Computed values

At the DFT-PBEsol level, monoclinic Ti$_{2}$ZrGeO$_{8}$ [P2] (uniaxial strain ∥ [010]: +3%) (remark: doubtful) shows a hole mass (harmonic mean over directions) of 3.354 m_e.

At the DFT (LDA) level, monoclinic InScN$_{2}$ [P2/m] shows a hole mass (harmonic mean over directions) of 0.597 m_e.

At the BLYP level, tetragonal GaAl$_{5}$N$_{6}$ [P4/mmm] (lattice parameters set to Al$_{5}$InN$_{6}$ values) (remark: doubtful) shows a hole mass (harmonic mean over directions) of 0.616 m_e.

According to rVV10, tetragonal MgSn$_{3}$O$_{4}$ [P4mm] has a hole mass (harmonic mean over directions) of 0.961 m_e.

According to rev-vdW-DF2, orthorhombic GaB$_{7}$N$_{8}$ [Imm2] (at 1 gigapascals) has a hole mass (harmonic mean over directions) of 0.809 m_e.

At the PBE+D3(BJ) level, rhombohedral GaIn$_{3}$O$_{6}$ [R3] (shear strain of +3.38% between the [0001] and [11$\bar{2}$0] directions) (remark: doubtful) shows a hole mass (harmonic mean over directions) of 1.704 m_e.

According to DFT-PBE, BaSrMn2O6 [P-6m2] (-2.4% uniaxial strain along [1-100]) (remark: not the ground state; doubtful: the gap is so narrow that the bands may be inverted) has a hole mass (harmonic mean over directions) of 3.084 m_e.

At the r2SCAN+rVV10 level, trigonal AlGa$_{5}$As$_{6}$ [P3m1] shows a hole mass (harmonic mean over directions) of 0.162 m_e.

At the optB88-vdW level, monoclinic Al$_{2}$GaIn$_{2}$P$_{5}$ [Cm] (biaxially strained by +1.5% in the (100) plane) shows a hole mass (harmonic mean over directions) of 0.261 m_e.

At the DFT-PBEsol level, rhombohedral Ti$_{3}$Zr$_{2}$Ba$_{2}$O$_{12}$ [R$\bar{3}$] (uniaxial strain ∥ [11$\bar{2}$0]: +3%) (remark: doubtful) shows a hole mass (harmonic mean over directions) of 2.027 m_e.

According to GLLB-SC, Cd3ZnS3Se [Pm] (+0.75% uniaxial strain along [010]) has a hole mass (harmonic mean over directions) of 0.385 m_e.

According to DFT-PBEsol, tetragonal MoWO$_{6}$ [P4/n] (remark: doubtful) has a hole mass (harmonic mean over directions) of 1.795 m_e.

At the DFT-PBE level, palmierite-type V$_{2}$Sr$_{3}$O$_{8}$ (remark: doubtful) shows a hole mass (harmonic mean over directions) of 2.092 m_e.

At the r2SCAN+D3(BJ) level, ordered In0.5Ga0.25Al0.25Sb [Cm] shows a hole mass (harmonic mean over directions) of 0.071 m_e.

At the GFN1-xTB (tight binding) level, orthorhombic AlB$_{3}$N$_{4}$ [Pmm2] (at 0.5 gigapascals) (remark: doubtful: it relaxed to a cell whose proportions differ from the given one's by over 8%) shows a hole mass (harmonic mean over directions) of 1.349 m_e.

According to DFT (LDA), trigonal ZnSrSe$_{2}$ [P3m1] (at 0.5 gigapascals) (remark: doubtful) has a hole mass (harmonic mean over directions) of 1.931 m_e.